Computed values

We ran DFT-PBEsol on an atomically thin sheet of ReWS2Se2 (on the lattice of NbWS2Se2) and found that its electronic density of states near the Fermi level (within about 0.2 eV) is 0.514 states/eV per atom, its DOS spin polarization near EF is 5.39 % and its maximum spin magnetic moment on a single atom is 0.129 μB. We ran r2SCAN+SOC on NbMo3 in Cmmm and found that its electronic density of states near the Fermi level (within about 0.2 eV) is 0.474 states/eV per atom and its average Fermi velocity is 7.299 10⁵ m/s. When VMoN2 in P3m1 is calculated with DFT-PBE, the electronic density of states near the Fermi level (within about 0.2 eV) is 0.409 states/eV per atom. When SiSn in Fm-3m is calculated with DFT-PBE, the electronic density of states near the Fermi level (within about 0.2 eV) is 0.521 states/eV per atom and the average Fermi velocity is 12.73 10⁵ m/s. When InLiO in P4/mmm (-0.8% biaxial strain in the (110) plane) is calculated with DFT-r2SCAN, the electronic density of states near the Fermi level (within about 0.2 eV) is 0.117 states/eV per atom. We ran WC on Ni2AgSn in Fm-3m (on the lattice of Ni2MnSn) and found that its electronic density of states near the Fermi level (within about 0.2 eV) is 0.504 states/eV per atom, its average Fermi velocity is 6.798 10⁵ m/s and its maximum spin magnetic moment on a single atom is 0.000 μB. We ran SCAN on Sr2MoReO6 in Fm-3m and found that its electronic density of states near the Fermi level (within about 0.2 eV) is 0.325 states/eV per atom. When Sb2Se2Te in R-3m (on the lattice of Ga2Se2Te) is calculated with PBE+D3(BJ), the electronic density of states near the Fermi level (within about 0.2 eV) is 0.189 states/eV per atom. When PbGe2C in P3m1 is calculated with DFT (LDA), the electronic density of states near the Fermi level (within about 0.2 eV) is 0.481 states/eV per atom and the average Fermi velocity is 6.870 10⁵ m/s. We ran DFT-r2SCAN on Ni4GeSn in P-6m2 (at 2.5 GPa) and found that its electronic density of states near the Fermi level (within about 0.2 eV) is 0.582 states/eV per atom. We ran PW91 on RbLiAu2 in P4/mmm (at 2 GPa) and found that its electronic density of states near the Fermi level (within about 0.2 eV) is 0.211 states/eV per atom. When indium(II) telluride-II (-1% uniaxial strain along [001]) is calculated with DFT-PBE, the electronic density of states near the Fermi level (within about 0.2 eV) is 0.502 states/eV per atom, the average Fermi velocity is 9.197 10⁵ m/s, the energy relative to the unstrained structure is 0.679 meV per atom and the longitudinal stress in uniaxial tension (+) or compression (−) is -0.769 GPa.